Simulation summary

| Crystal | Symmetry | Case | Method | Result |
|---|---|---|---|---|
| tetragonal Ga2Ir2La | P4/nmm, tetragonal | - | r2SCAN | second-order elastic constant C33 206.6 GPa; second-order elastic constant C44 39.38 GPa; ν_VRH 0.366; polycrystalline P-wave velocity 4.164 km/s; shear sound speed (polycrystalline) 1.915 km/s; Debye temperature from elastic wave velocities 241.0 K |
| rhombohedral N6Sc8Zr | R-3, rhombohedral | - | PBEsol | second-order elastic constant C33 233.4 GPa; second-order elastic constant C44 45.49 GPa; ν_VRH 0.253; polycrystalline P-wave velocity 7.482 km/s; shear sound speed (polycrystalline) 4.303 km/s; Debye temperature from elastic wave velocities 592.0 K |
| rhombohedral P6Sc8Zr | R-3, rhombohedral | at a pressure of 1.5 GPa | r2SCAN | second-order elastic constant C33 93.13 GPa; second-order elastic constant C44 62.53 GPa; ν_VRH 0.246; polycrystalline P-wave velocity 6.421 km/s; shear sound speed (polycrystalline) 3.728 km/s; Debye temperature from elastic wave velocities 451.9 K |
| trigonal HfPt2Se3Te3 | P3m1, trigonal | - | rVV10 | second-order elastic constant C33 41.46 GPa; second-order elastic constant C44 20.30 GPa; ν_VRH 0.256 |
| tetragonal Al5Ni2Ta | I4/mmm, tetragonal | - | r2SCAN | second-order elastic constant C33 245.7 GPa; second-order elastic constant C44 116.8 GPa; ν_VRH 0.238; polycrystalline P-wave velocity 6.590 km/s; shear sound speed (polycrystalline) 3.862 km/s; Debye temperature from elastic wave velocities 532.5 K |
| tetragonal AlCdPd2Sr | I-4m2, tetragonal | - | r2SCAN | second-order elastic constant C33 111.5 GPa; second-order elastic constant C44 24.13 GPa; ν_VRH 0.376; polycrystalline P-wave velocity 3.885 km/s; shear sound speed (polycrystalline) 1.731 km/s; Debye temperature from elastic wave velocities 208.9 K |
| tetragonal ordered Mg0.5Cd0.5S | P4/mmm, tetragonal | - | r2SCAN | second-order elastic constant C33 141.1 GPa; second-order elastic constant C44 45.56 GPa; ν_VRH 0.264; polycrystalline P-wave velocity 5.715 km/s; shear sound speed (polycrystalline) 3.234 km/s; Debye temperature from elastic wave velocities 400.3 K |
| Sr2Ni3ZnGa4 | P-4m2 | - | r2SCAN | second-order elastic constant C33 96.73 GPa; second-order elastic constant C44 35.74 GPa; ν_VRH 0.356; polycrystalline P-wave velocity 4.245 km/s; shear sound speed (polycrystalline) 2.007 km/s; Debye temperature from elastic wave velocities 255.6 K |
| hexagonal Au3B2Y | P6/mmm, hexagonal | - | r2SCAN | second-order elastic constant C33 217.0 GPa; second-order elastic constant C44 62.08 GPa; ν_VRH 0.363; polycrystalline P-wave velocity 4.193 km/s; shear sound speed (polycrystalline) 1.944 km/s; Debye temperature from elastic wave velocities 261.5 K |
| SrWO4 | I41/amd | - | HSE06 | second-order elastic constant C33 138.9 GPa; second-order elastic constant C44 23.02 GPa; ν_VRH 0.336; polycrystalline P-wave velocity 4.197 km/s; shear sound speed (polycrystalline) 2.084 km/s; Debye temperature from elastic wave velocities 270.2 K |
| trigonal AlAs3Ga3N | P3m1, trigonal | - | r2SCAN | second-order elastic constant C33 185.0 GPa; second-order elastic constant C44 38.22 GPa; ν_VRH 0.316; empirically predicted hardness H_V 5.257 GPa; polycrystalline P-wave velocity 5.108 km/s; shear sound speed (polycrystalline) 2.649 km/s |
| trigonal Co2La6Pd | P-31m, trigonal | - | r2SCAN | second-order elastic constant C33 28.56 GPa; second-order elastic constant C44 3.16 GPa; ν_VRH 0.364; polycrystalline P-wave velocity 2.232 km/s; shear sound speed (polycrystalline) 1.032 km/s; Debye temperature from elastic wave velocities 107.9 K |